Q: What does r2SCAN+rVV10 give for As2 Sn3 Te6 [P-3]?
A: The occupation n_4p per As atom is 3.1, the arsenic 4p band centre (filled states only, Fermi level at zero) is -4.68 eV, the occupation n_5s per Te atom is 1.8, the tellurium 5s band centre (filled states only, Fermi level at zero) is -11.79 eV, the occupation n_5p per Te atom is 4.2 and the tellurium 5p band centre (filled states only, Fermi level at zero) is -3.30 eV.

Task: estimate the r²SCAN result for intermetallic Fe6GaAl5 [Cmmm].
Answer: enthalpy of formation -0.23 eV per atom

Task: estimate the r²SCAN result for tantalum rhodium silicide (Ta2RhSi2) [C2/m].
Answer: Rh–Si nearest-neighbor distance 2.31 angstrom and Ta–Si nearest-neighbor distance 2.61 angstrom

Task: estimate the r2SCAN+U result for barium strontium manganese oxide (BaSr2MnO5) [I4/mcm].
Answer: V/N 15.4 Å³ per atom

Q: What does r2SCAN+rVV10 give for strontium cadmium bromide (SrCd3Br8) [R-3m]?
A: The average partial charge on strontium by Bader partitioning is 1.57 e, the average partial charge on cadmium by Bader partitioning is 1.08 e and the average partial charge on bromine by Bader partitioning is -0.60 e.

Task: estimate the r²SCAN result for intermetallic LiCa2Rh2 [Immm].
Answer: mean Bader atomic volume of lithium 3.5 Å^3, mean Bader atomic volume of calcium 15.0 Å^3 and mean Bader atomic volume of rhodium 34.5 Å^3

Q: What does r2SCAN+rVV10 give for barium strontium magnesium phosphide (BaSrMgP2) [Cmc21]?
A: The elastic constant C11 is 88.2 GPa, the elastic constant C12 is 15.2 GPa, the elastic constant C13 is 28.6 GPa, the elastic constant C22 is 56.7 GPa, the elastic constant C23 is 37.8 GPa and the elastic constant C33 is 79.9 GPa.

Task: estimate the r2SCAN+rVV10 shifted to the HSE06 gap result for C16H8F3NS3 [P-1].
Answer: calculated optical absorption onset relative to E_g 0.21 eV, direct optical absorption onset E_onset at 10 μm⁻¹ 3.25 eV, α at 589 nm (direct transitions only) 0.00 per μm and ideal solar conversion efficiency of a 0.5 micron thick PV cell without phonon-assisted absorption 8.3 %

Task: estimate the r²SCAN result for La2MgAl2 [P4/mbm].
Answer: Al–Al nearest-neighbor distance 2.74 angstrom, Mg–Al nearest-neighbor distance 3.03 angstrom and La–Al nearest-neighbor distance 3.29 angstrom

Task: estimate the r²SCAN result for AuRhTeO6 [P-31c].
Answer: net spin moment 0.00 μB per atom

Q: What does r²SCAN give for Rh2SnTe [P21/c]?
A: The ω_p is 2.84 eV, the Fermi-surface rms average of v_F is 3.70 ×10⁵ m/s, the λ × ρ_0 is 25.8 ×10⁻¹⁶ Ω m², the ω_p,min is 2.31 eV, the ħω_p (max) is 3.37 eV and the ρλ along the most favorable axis is 19.8 ×10⁻¹⁶ Ω m².

Q: What does r²SCAN give for HfGaSi [Cmcm]?
A: The enthalpy of formation is -0.53 eV per atom.

Q: What does r2SCAN+U give for lanthanum magnesium titanium oxide (La4MgTi3O12) [P-1]?
A: The net spin moment is 0.10 μB per atom.

Task: estimate the r²SCAN result for NbNi4Zn5 [P4/mmm].
Answer: ε_2 at 3 eV excluding the intraband (Drude) term 11 and ε_2 at 5 eV excluding the intraband (Drude) term 8.5

Q: What does r²SCAN give for niobium gold boride (Nb2AuB2) [Cmmm]?
A: The B–B nearest-neighbor distance is 1.72 angstrom, the Nb–B nearest-neighbor distance is 2.37 angstrom and the Au–B nearest-neighbor distance is 2.79 angstrom.

Q: What does r2SCAN shifted to the HSE06 gap give for C4 Cd3 O12 Pb1 [R32]?
A: The direct optical absorption onset E_onset at 1 μm⁻¹ is 5.63 eV, the calculated optical absorption onset relative to E_g is 0.38 eV, the direct optical absorption onset E_onset at 10 μm⁻¹ is 5.64 eV, the α at 589 nm (direct transitions only) is 0.00 per μm and the ideal solar conversion efficiency of a 0.5 micron thick PV cell without phonon-assisted absorption is 0.0 %.

Q: What does r²SCAN give for intermetallic Ti3VRh2 [Cmmm] (remark: metallic, and in good metals electrons carry most of the heat)?
A: The Pugh ratio (K/G) is 2.37, the v_l is 6.12 km s⁻¹, the transverse acoustic velocity is 3.18 km s⁻¹, the v_m is 3.56 km s⁻¹, the Debye temperature is 433 K and the amorphous limit of the lattice thermal conductivity is 1.2 W/m-K.

Q: What does r²SCAN give for intermetallic Y4ScAg5 [P4/mmm]?
A: The volume-normalized absorption cross section of a small nanosphere in water (400–700 nm) is 33 μm²/μm³ and the volume-normalized absorption cross section of a small nanosphere in water (700–1350 nm) is 7.9 μm²/μm³.

Q: What does r2SCAN shifted to the HSE06 gap give for Na2Mg(PO4)F [Pbcn]?
A: The direct optical absorption onset E_onset at 1 μm⁻¹ is 7.99 eV, the calculated optical absorption onset relative to E_g is 1.22 eV, the direct optical absorption onset E_onset at 10 μm⁻¹ is 8.48 eV, the α at 589 nm (direct transitions only) is 0.00 per μm and the ideal solar conversion efficiency of a 0.5 micron thick PV cell without phonon-assisted absorption is 0.0 %.

Q: What does r²SCAN give for Sc8NiIn3 [P63mc]?
A: The net spin moment is 0.00 μB per atom.

Task: estimate the r²SCAN result for Sr4RuO6 [R-3c].
Answer: mean Bader atomic volume of strontium 16.6 Å^3, mean Bader atomic volume of ruthenium 10.6 Å^3 and mean Bader atomic volume of oxygen 14.3 Å^3

Task: estimate the r²SCAN result for lanthanum rhodium iridium silicide (LaRhIrSi2) [I-4m2].
Answer: g(E_F) 0.37 per eV per atom

Task: estimate the r²SCAN result for cobalt nickel copper nitride (CoNi2CuN) [P4/mmm].
Answer: Co-site V_zz -6.57 ×10²¹ V/m², EFG asymmetry (Co) 0.00, absolute value of eQV_zz/h at the cobalt nucleus 66.8 MHz, maximum cobalt nuclear quadrupole resonance (NQR) frequency 14.3 MHz, Ni-site V_zz 2.77 ×10²¹ V/m² and EFG asymmetry (Ni) 0.97

Q: What does r2SCAN + spin-orbit coupling give for SnB5O7F3 [Cmc21]?
A: The r2SCAN band gap with spin-orbit coupling is 5.27 eV.